Calculated properties

MoAl6 [Cmcm, no. 63] by DFT-r2SCAN -> RMS Fermi velocity vF,rms 4.41 10⁵ m/s
HoIr [Pm-3m, no. 221] by DFT-r2SCAN -> RMS Fermi velocity vF,rms 6.50 10⁵ m/s, ωp,a 3.85 eV, plasma energy along the b direction 3.85 eV, unscreened plasma frequency along c 3.85 eV
Gd2LuNi9 [R3m, no. 160] by DFT-r2SCAN -> RMS Fermi velocity vF,rms 2.15 10⁵ m/s, ωp,a 2.50 eV, plasma energy along the b direction 2.50 eV, unscreened plasma frequency along c 2.24 eV
ScMn2Al5 [I4/mmm, no. 139] by DFT-r2SCAN -> RMS Fermi velocity vF,rms 3.69 10⁵ m/s, ωp,a 3.36 eV, plasma energy along the b direction 3.36 eV, unscreened plasma frequency along c 1.36 eV
Co2FeAl [Fm-3m, no. 225] by DFT-r2SCAN -> RMS Fermi velocity vF,rms 7.96 10⁵ m/s, ωp,a 5.71 eV, plasma energy along the b direction 5.71 eV, unscreened plasma frequency along c 5.71 eV
CoNi12Ge3 [P4/mmm, no. 123] by DFT-r2SCAN -> RMS Fermi velocity vF,rms 1.82 10⁵ m/s, ωp,a 2.49 eV, plasma energy along the b direction 2.49 eV, unscreened plasma frequency along c 1.64 eV
Ba2Ag5Al5 [Amm2, no. 38] by DFT-r2SCAN -> RMS Fermi velocity vF,rms 4.20 10⁵ m/s, ωp,a 2.69 eV, plasma energy along the b direction 2.63 eV, unscreened plasma frequency along c 2.80 eV
Rh5CdGa4 [P4/mmm, no. 123] by DFT-r2SCAN -> RMS Fermi velocity vF,rms 7.30 10⁵ m/s, ωp,a 4.83 eV, plasma energy along the b direction 4.83 eV, unscreened plasma frequency along c 4.13 eV
LiIr3 [Imm2, no. 44] by DFT-r2SCAN -> RMS Fermi velocity vF,rms 5.61 10⁵ m/s, ωp,a 7.77 eV, plasma energy along the b direction 4.78 eV, unscreened plasma frequency along c 5.69 eV
Mn3Al2Ge [P4/mmm, no. 123] by DFT-r2SCAN -> RMS Fermi velocity vF,rms 3.81 10⁵ m/s, ωp,a 3.76 eV, plasma energy along the b direction 3.76 eV, unscreened plasma frequency along c 2.79 eV
Zr4TaAl3 [I4/mcm, no. 140] by DFT-r2SCAN -> RMS Fermi velocity vF,rms 1.88 10⁵ m/s, ωp,a 1.56 eV, plasma energy along the b direction 1.56 eV, unscreened plasma frequency along c 1.80 eV
Ni8Si [I4/mmm, no. 139] by DFT-r2SCAN -> RMS Fermi velocity vF,rms 3.83 10⁵ m/s, ωp,a 5.35 eV, plasma energy along the b direction 5.35 eV, unscreened plasma frequency along c 5.43 eV
HfFeAl [Amm2, no. 38] by DFT-r2SCAN -> RMS Fermi velocity vF,rms 1.89 10⁵ m/s, ωp,a 1.18 eV, plasma energy along the b direction 1.81 eV, unscreened plasma frequency along c 2.33 eV
Tb2Ni2In [Cmmm, no. 65] by DFT-r2SCAN -> RMS Fermi velocity vF,rms 5.28 10⁵ m/s, ωp,a 5.21 eV, plasma energy along the b direction 2.75 eV, unscreened plasma frequency along c 4.74 eV
BaCu9Ge4 [I4/mcm, no. 140] by DFT-r2SCAN -> RMS Fermi velocity vF,rms 5.86 10⁵ m/s, ωp,a 3.40 eV, plasma energy along the b direction 3.40 eV, unscreened plasma frequency along c 2.99 eV
hexagonal Laves phase zirconium dialuminide by DFT-r2SCAN -> RMS Fermi velocity vF,rms 2.79 10⁵ m/s, ωp,a 1.86 eV, plasma energy along the b direction 1.86 eV, unscreened plasma frequency along c 2.19 eV
Ho2NiIn [P4/mmm, no. 123] by DFT-r2SCAN -> RMS Fermi velocity vF,rms 6.54 10⁵ m/s, ωp,a 4.99 eV, plasma energy along the b direction 4.99 eV, unscreened plasma frequency along c 4.82 eV
Cu [Fm-3m] by DFT-r2SCAN -> RMS Fermi velocity vF,rms 11.48 10⁵ m/s, ωp,a 9.25 eV, plasma energy along the b direction 9.25 eV, unscreened plasma frequency along c 9.25 eV
D8m pentatungsten trisilicide by DFT-r2SCAN -> RMS Fermi velocity vF,rms 4.02 10⁵ m/s, ωp,a 3.73 eV, plasma energy along the b direction 3.73 eV, unscreened plasma frequency along c 3.43 eV
Mn4Ir7Ge6 [Im-3m, no. 229] by DFT-r2SCAN -> RMS Fermi velocity vF,rms 3.56 10⁵ m/s, ωp,a 2.60 eV, plasma energy along the b direction 2.60 eV, unscreened plasma frequency along c 2.60 eV
Ti2Rh [I4/mmm] by DFT-r2SCAN -> RMS Fermi velocity vF,rms 4.79 10⁵ m/s, ωp,a 4.29 eV, plasma energy along the b direction 4.29 eV, unscreened plasma frequency along c 3.25 eV
LaCuSn [P6_3/mmc, no. 194] by DFT-r2SCAN -> RMS Fermi velocity vF,rms 4.88 10⁵ m/s, ωp,a 2.30 eV, plasma energy along the b direction 2.30 eV, unscreened plasma frequency along c 1.29 eV
PtCu2Zn [P4/mmm, no. 123] by DFT-r2SCAN -> RMS Fermi velocity vF,rms 10.68 10⁵ m/s, ωp,a 7.36 eV, plasma energy along the b direction 7.36 eV, unscreened plasma frequency along c 4.89 eV
Np2Ni3Si [P6_3/mmc, no. 194] by DFT-r2SCAN -> RMS Fermi velocity vF,rms 1.50 10⁵ m/s, ωp,a 1.80 eV, plasma energy along the b direction 1.80 eV, unscreened plasma frequency along c 2.47 eV
tricopper silicide (Cu3Si) [P6_3/mmc, no. 194] by DFT-r2SCAN -> RMS Fermi velocity vF,rms 9.44 10⁵ m/s, ωp,a 6.83 eV, plasma energy along the b direction 6.83 eV, unscreened plasma frequency along c 7.59 eV
Hf3Co8Cu [R3m, no. 160] by DFT-r2SCAN -> RMS Fermi velocity vF,rms 2.05 10⁵ m/s, ωp,a 2.82 eV, plasma energy along the b direction 2.82 eV, unscreened plasma frequency along c 2.82 eV
Hf2NiAl8 [P4/mmm, no. 123] by DFT-r2SCAN -> RMS Fermi velocity vF,rms 6.02 10⁵ m/s, ωp,a 5.23 eV, plasma energy along the b direction 5.23 eV, unscreened plasma frequency along c 3.30 eV
Ni3Pt4Ga [I4/mmm, no. 139] by DFT-r2SCAN -> RMS Fermi velocity vF,rms 3.94 10⁵ m/s, ωp,a 4.83 eV, plasma energy along the b direction 4.83 eV, unscreened plasma frequency along c 4.21 eV
τ-manganese aluminum [P4/mmm, no. 123] by DFT-r2SCAN -> RMS Fermi velocity vF,rms 5.04 10⁵ m/s, ωp,a 3.32 eV, plasma energy along the b direction 3.32 eV, unscreened plasma frequency along c 5.44 eV
RuAl6 [Cmcm] by DFT-r2SCAN -> RMS Fermi velocity vF,rms 4.75 10⁵ m/s
Ca2Rh12Ge7 [P-6, no. 174] by DFT-r2SCAN -> RMS Fermi velocity vF,rms 2.19 10⁵ m/s, ωp,a 1.82 eV, plasma energy along the b direction 1.82 eV, unscreened plasma frequency along c 2.27 eV
yttrium dialuminide (YAl2) [Cmmm, no. 65] by DFT-r2SCAN -> RMS Fermi velocity vF,rms 5.01 10⁵ m/s, ωp,a 3.41 eV, plasma energy along the b direction 4.98 eV, unscreened plasma frequency along c 3.57 eV